Simulation summary

Within r2SCAN, KHg(SCN)3 [P21/m, monoclinic] is found to have a K 3p electron count per atom (filled states) of 6.0, a barycentre of the filled part of the K 3p band referenced to the valence band edge Ev of -11.76 eV, a Hg 5d electron count per atom (filled states) of 9.9, a barycentre of the filled part of the Hg 5d band referenced to the valence band edge Ev of -6.18 eV, a C 2p electron count per atom (filled states) of 2.2 and a barycentre of the filled part of the C 2p band referenced to the valence band edge Ev of -3.88 eV.
Within r2SCAN, HfV2Al4 [I4/mmm, tetragonal] is found to have an absolute value of eQV_zz/h at the vanadium nucleus of 7.27 MHz, a highest ν_NQR(V) of 1.56 MHz, an Al-site Vzz of -2.10 ×10²¹ V/m², an EFG asymmetry parameter η at the Al site of 0.03, an absolute value of eQV_zz/h at the aluminum nucleus of 7.43 MHz and a highest ν_NQR(Al) of 2.23 MHz.
Ba10SrCa6 [C2/m, monoclinic] was studied in r2SCAN, where its Ba–Ca nearest-neighbor distance equals 3.99 Å, its nearest-neighbour Ba–Ba distance equals 4.16 Å and its Sr–Ca nearest-neighbor distance equals 4.33 Å.
Within r2SCAN, SrMo6Se4S4 [P1, triclinic] is found to have a mean atoms-in-molecules (AIM) charge on Sr of 1.58 e, a mean atoms-in-molecules (AIM) charge on Mo of 0.93 e, a mean atoms-in-molecules (AIM) charge on Se of -0.85 e and a mean atoms-in-molecules (AIM) charge on S of -0.95 e.
GaV2O5 [C2/c, monoclinic] was studied in r²SCAN+U shifted to the HSE06 gap, where its static refractive index n(0) equals 2.27, its ε∞ equals 5.16, its n(589 nm) equals 3.13, its static electronic birefringence equals 0.411, its birefringence (λ = 589 nm) equals 1.424 and its direct absorption onset at α = 1 μm⁻¹ equals 2.09 eV.
Within HSE06, CaPtIrO6 [P-31c, trigonal] is found to have a theoretical direct band gap of 1.64 eV.
Within r²SCAN+rVV10, La3RhNTe [P21/m, monoclinic] is found to have a mean atoms-in-molecules (AIM) charge on La of 1.56 e, a mean atoms-in-molecules (AIM) charge on Rh of -1.66 e, a mean atoms-in-molecules (AIM) charge on N of -1.67 e and a mean atoms-in-molecules (AIM) charge on Te of -1.35 e.
LaMnPoO6 [C2/c, monoclinic] was studied in r²SCAN+U, where its effective mass of holes in a direction inclined at 25° to [10−1] equals 1.5 m₀, its effective mass of holes in a direction inclined at 9° to [101] equals 6.2 m₀ and its b-axis hole effective mass equals 46 m₀.
Within r2SCAN, Na2HgPb [F-43m, cubic] is found to have a plasma energy of 3.48 eV, an RMS Fermi velocity of 9.28 ×10⁵ m/s and a resistivity–mean free path product (ρλ) of 38.8 ×10⁻¹⁶ Ω m².
Within r²SCAN+rVV10 shifted to the HSE06 gap, C11H13N3O3 [P-1, triclinic] is found to have a static refractive index n(0) of 1.71, an ε∞ of 2.93, a n(589 nm) of 1.75, a static electronic birefringence of 0.184, a birefringence (λ = 589 nm) of 0.199 and an Abbe value of 29.
BaAgCrSe3 [P21/m, monoclinic] was studied in r2SCAN, where its CBM effective mass equals 2.20 m₀.
NiRh2Se2 [Ibam, orthorhombic] was studied in r2SCAN, where its average QTAIM atomic volume of Ni equals 10.6 Å3, its average QTAIM atomic volume of Rh equals 15.4 Å3 and its average QTAIM atomic volume of Se equals 17.0 Å3.
Within r²SCAN+rVV10, SrLa4Se5 [C2/m, monoclinic] is found to have an average QTAIM atomic volume of Sr of 18.8 Å3, an average QTAIM atomic volume of La of 23.7 Å3 and an average QTAIM atomic volume of Se of 34.2 Å3.
Y8GeAs3Te3 [R-3m, rhombohedral] was studied in r²SCAN+rVV10, where its density of states at the Fermi level equals 0.41 per eV per atom.
Within r2SCAN, Ca2Zn2Ga3 [C2/m, monoclinic] is found to have a worst-axis resistivity scaling figure of merit ρ0 × λ of 19.8 ×10⁻¹⁶ Ω m².
Y4Ga2O [I4/mmm, tetragonal] was studied in r2SCAN, where its E_f equals -1.32 eV per atom.
Ba3Sc2PuO9 [P-3m1, trigonal] was studied in HSE06, where its theoretical bandgap energy equals 2.48 eV.
Within r2SCAN, the 119Sn Mössbauer spectrum of GdCuSnSe3 [Cmcm] is found to have a Sn isomer shift relative to CaSnO3 or SnO2 of 3.96 mm/s, a Sn quadrupole splitting of 0.33 mm/s, a Sn-site Vzz of -3.94 ×10²¹ V/m² and an EFG asymmetry parameter η at the Sn site of 0.09.
Ba(BF4)F [Amm2, orthorhombic] was studied in HSE06, where its theoretical direct band gap equals 9.40 eV and its theoretical band gap with SOC equals 9.30 eV.
Bi(HSO4)3 [P63, hexagonal] was studied in r2SCAN, where its E_f equals -1.32 eV per atom.
Within r²SCAN+U, FeSnF4 [C2/c] is found to have a Fe–F nearest-neighbor distance of 1.98 Å and a Sn–F nearest-neighbor distance of 2.15 Å.
Sr2Ni4GeAs3 [P-4m2, tetragonal] was studied in r2SCAN, where its width of the hyperbolic region equals 0.00 eV and its average interband ε₂ between 800 and 2500 nm equals 27.
Within r²SCAN+rVV10, BaZnAs2 [I4/mmm, tetragonal] is found to have a plasma energy of 3.65 eV, an RMS Fermi velocity of 9.87 ×10⁵ m/s, a resistivity–mean free path product (ρλ) of 46.8 ×10⁻¹⁶ Ω m², an ωp,min of 0.24 eV, a maximum plasma frequency of 4.46 eV and a ρ0λ along the best axis of 31.5 ×10⁻¹⁶ Ω m².
Within r²SCAN+rVV10, TlAgIn2Cl8 [R-3, rhombohedral] is found to have a volume per atom of 27.2 Å³ per atom.